Task: estimate the HSE result for SrMnSb (space group #129) (4.5 GPa).
Answer: theoretical electronic band gap 0.00 eV